Computed values

We ran r2SCAN+rVV10 on a free-standing (100) film of 8 cation layers cut from tetragonal (P42/nmc) ZrO2 (indexed on a 3.6 × 3.6 × 5.2 Å cell, with 1 HCl taken up on each face per 37 Å² cell) (remark: not checked against measurements; sensitive to the arrangement of H; the k-mesh can miss a band edge) and found that its electron affinity (EA) based on the bulk conduction band edge, averaged over the top and bottom surfaces is 3.60 eV. When solid C3H6F5NOSi (SMILES C[N+]1(C)O[Si-]1(F)(F)C(F)(F)F) (crystal of discrete molecules packed in Pnma, primitive cell of 4 f.u.) is calculated with r2SCAN+rVV10//rev-vdW-DF2 (remark: the same calculation in rev-vdW-DF2 missed its lab check on differences between like compounds; the molecule's bonding changes as it leaves the crystal), the ΔE_sub (static, no vibrations) is 79.9 kJ/mol and the enthalpy of sublimation at 298 K is 74.7 kJ/mol. We ran r2SCAN + T-matrix on Co on the Al site (CoAl) in AlN (q = -1, 3 unpaired spins) (remark: not checked against measurements; the defect's scattering is probably a little low; a weak resonance can come from the cell's size; leaves out scattering by the defect's spin or reorientation) and found that its resonance frequency for phonon scattering is 4.9 THz. We ran r2SCAN ΔSCF on HSE06 geometries on a Si atom (bonded to 2 O at 1.63 Å, 1 S at 2.12 Å and 1 Si at 2.31 Å; bonded to the added S; 0.1 Å into the Si from the interface) at a regular Si-Si bond with added S (charge 0; 1.5 Å into the Si from the interface) in a stack of structural model 3 of SiO₂ on (001)-oriented Si (remark: atoms' shifts narrowly missed their lab check; one small model of the interface; the frozen core made Si's shifts 12% too large in test molecules) and found that its Si 2p binding energy shift with respect to the same atom without the defect is 0.71 eV. We ran ωB97M-V//ωB97X-D3(BJ) on the gas-phase dissociative ionization e⁻ + NbCl4(SMe) → NbCl3(SMe) + Cl⁺ + 2 e⁻ (remark: not checked against measurements) and found that its thermochemical onset at 0 K is 15.78 eV. When the Pt_Ir defect 0.8 Å beneath the Si-terminated (011) surface of IrSi (crystal axes b, a, c in order of increasing length) is calculated with RPBE on rescaled rev-vdW-DF2 geometries (remark: the same calculation in rev-vdW-DF2 missed its lab check on pure metals), the substitution energy E_sub (Pt on the Ir site, elemental solid reference states) is -0.49 eV and the impurity segregation energy, E(this site) − E(same site type 3.5 Å deep) is -0.20 eV. When the ligand transfer F* + BBr3 → Br* + BFBr2, which hands Br to a top Hf atom (originally bonded to 6 F) on HfF₄ surface with (100) orientation (lateral cell area of 1.52 nm²) is calculated with r2SCAN+rVV10 (remark: not checked against measurements), the ΔE_ads before reaction (negative if bound) is -0.73 eV, the reaction energy from the separated reactants to the separated products is -0.45 eV, the ΔE_rxn (separated reactants → adsorbed products, before desorption) is -0.67 eV and the energy to desorb the gaseous product is 0.22 eV. When the reaction C₃H₅N₂⁺(aq) ⇌ C₃H₄N₂(aq) + H⁺(aq) (ligand, in any protonation state: imidazole) is calculated with ωB97M-V/SMD//B3LYP-D4 with 12 explicit outer waters plus a DLPNO-CCSD(T) correction found without them (remark: the method's mean absolute error on like measurements is 1.0 log units), the acid dissociation constant (pKa) at 25 °C is 6.3. When the B–Fe complex (B_Si–Feᵢ) in Si (charge +1, spin 2, about Cs symmetry, nucleus: Fe with 1 B at 2.17 Å and 9 Si at 2.44 to 2.87 Å, part of the defect and with the most spin) is calculated with DFT-HSE06 (remark: transition-metal guests' couplings missed their lab check; the orbital term is left out, and may be large), the principal component of the ⁵⁷Fe hyperfine tensor (smallest in absolute value) is -6.56 MHz, the principal value of A(⁵⁷Fe) with the middle absolute value is -13.1 MHz, the largest-magnitude principal component of A(⁵⁷Fe) is -19.3 MHz and the core-electron contribution to the iron-57 contact hyperfine constant is -25.9 MHz. We ran r2SCAN ΔSCF on r2SCAN+rVV10 geometries on a C atom (bonded to H and 2 C; one of 3 alike) of intact adsorbed pyridine on bare α-Al2O3(0001) (coverage 0.73 per nm²) (remark: not checked against measurements) and found that its initial-state part of the C 1s shift (relative to C bonded to H and 2 C in gaseous pyridine, 1.39 and 1.39 Å from its heavy neighbours) is 1.51 eV. When one W atom on free-standing monolayer 1H-MoSe2 with O in place of one Se of the upper face is calculated with rev-vdW-DF2 on r2SCAN+rVV10 geometries (remark: not checked against measurements; the top is a crossing of two electronic states; a trap on the path costs more to leave; from below, a trap on the path costs more to leave), the penetration barrier from above, relative to the landing site is 0.91 eV. When supported Mo_3 cluster on bare β-phase Si₃N₄(0001) (minimum-energy configuration found, non-reacted with the surface) is calculated with r2SCAN+rVV10 (remark: this method missed its lab check; an atom lies within the surface; the surface is metastable, as it has a lower form), the dissociation energy for loss of one atom as an isolated adatom is -0.02 eV. When the aqueous cleavage of the Si-C bond of Si(OH)3-CH3 (a cluster model of a low-k organosilicate) by HF (3 further explicit waters, etchant at 1 mol/L, a second alternative to the lowest path found, dissociative path) is calculated with DLPNO-CCSD(T)/CBS//B3LYP-D4 plus ωB97M-V/SMD solvation (remark: this method missed its lab check; rough, as a constrained structure stands in for a saddle), the largest free energy barrier at 25 °C measured from the reactants or any preceding minimum is 198.9 kJ/mol. When tetragonal (P42/nmc) ZrO2 with Sn on 6.25% of the cation sites and uncompensated vacancies on 3.12% of the O sites (stress-free, one quasi-random Zr30Sn2O62 cell) is calculated with r2SCAN+rVV10 (remark: not checked against measurements), the polycrystalline bulk modulus in the Hill approximation is 182 GPa and the GH is 60 GPa. We ran RPBE//rev-vdW-DF2 on a layer of adsorbed SiH₃ on Si-terminated HfSi(210) (lattice parameters b < c < a) (simulation cell of 1.07 nm² in the surface plane) (remark: not checked against measurements) and found that its average formation energy per adsorbate at a coverage of 6.5 nm⁻², relative to gas-phase SiH₄ and H₂ is -0.06 eV and its average formation energy per adsorbate at a coverage of 8.4 nm⁻², relative to gas-phase SiH₄ and H₂ is 0.29 eV. We ran DFT-r2SCAN on the H-H pair (interstitial H) in Ru (P63/mmc) (96-site supercell, 2.25 Å apart, sharing 3 host neighbours, each H beside 6 Ru) (remark: not checked against measurements) and found that its binding energy (positive for attraction) is -0.033 eV. When HF adsorbed on amorphous HfO2 with 6.7 OH per nm² (coverage 0.84 per nm², intact) is calculated with r2SCAN+rVV10 (remark: partly dissociated, with a bond stretched by over 18%; one small patch, and a learned potential made the glass; at best metastable, as a reacted form is lower in r2SCAN+rVV10), the surface preparation energy (distortion to the adsorption geometry) is 0.43 eV, the E_def(adsorbate) is 0.56 eV, the interaction energy (E_int) of the distorted fragments, adsorbate and surface is -1.96 eV, the dispersion component of the adsorption energy from the nonlocal correlation functional is -0.06 eV, the zero-point energy change upon adsorption (ΔZPE) is 0.04 eV and the highest harmonic ν̃ of the adsorbate is 1544 cm⁻¹. When the gas-phase dissociative ionization e⁻ + InCl2(OEt) → InCl(OEt) + Cl⁺ + 2 e⁻ is calculated with CCSD(T)//ωB97X-D3(BJ) (remark: not checked against measurements), the thermochemical onset at 0 K is 16.64 eV. When Ir(CH3C(O)CHC(CH2)O)(CO)2 adsorbed on Al/Ir-terminated IrAl(110) is calculated with optB88-vdW//rev-vdW-DF2 (remark: the same calculation in rev-vdW-DF2 missed its lab check), the reaction energy to form it from solid iridium and gaseous CH₄, H₂O and H₂ is 6.74 eV. When the surface reaction c-C6(ads) → chain-C6(ads) on NbSi₂(10-12) with Si termination (chain-C6: a chain of bare carbon atoms, ring-C6: a ring of bare carbon atoms) is calculated with rev-vdW-DF2 (remark: not checked against measurements; the surface itself rearranges), the reaction energy relative to isolated adsorbed species, without coadsorbate interactions is -0.93 eV. We ran transition-state theory on HSE06-D3(BJ)//r2SCAN+rVV10 on the reaction O-H* + Ru(tmm)(CO)3 → O-Ru(CO)3(tmm·H)* (Ru(tmm)(CO)3 = tricarbonyl(trimethylenemethane)ruthenium) at a full inhibitor layer of (dimethylamino)trimethylsilane (bound by SiMe3(NMe2) + H* → SiC3H9* + C2H7N; 2.7 per nm²), less one molecule per cell, on amorphous MoO₃ with 4.1 OH/nm² (model of the native oxide on Mo) (surface cell area 1.46 nm², p = 10 Pa) (remark: not checked against measurements; a structure isn't fully relaxed; from a constrained structure, not a true saddle; one patch of a glass that a learned potential made; the product can fall back, so it assumes a further step that takes 1 s; with estimated vibrations) and found that its log10(net TOF / s⁻¹) at 150 °C, without competing reactions is -5.4, its log10(net TOF / s⁻¹) at 250 °C, without competing reactions is -6.9 and its log10(net TOF / s⁻¹) at 350 °C, without competing reactions is -7.9. When single Ga atom on freestanding pristine monolayer WS₂ in the 1H phase (at the energy maximum along the penetration reaction coordinate) is calculated with r2SCAN+rVV10, the E_def(sheet) is 7.63 eV. When Mo(N(CH3)2)4 adsorbed on Si-terminated Mo3Si(110) is calculated with optB88-vdW//rev-vdW-DF2 (remark: the same calculation in rev-vdW-DF2 missed its lab check; an adsorbed state has a lower form, perhaps behind a barrier), the adsorption energy, with more negative values meaning stronger binding is -1.39 eV and the reaction energy to form it from solid molybdenum and gaseous CH₄, NH₃ and H₂ is 7.44 eV. We ran DFT-r2SCAN on the N–Si complex (NO–SiIn) in bixbyite In₂O₃ (Ia-3) (charge +3, C1 symmetry, local vibrational mode: the 5th highest of 6, mostly of atoms other than the defect's N and Si, in a phonon gap) (remark: its lab check passed, but had no case like this) and found that its ν_harm is 277 cm⁻¹ and its ω_harm (defect ²⁸Si → ³⁰Si) is 276 cm⁻¹.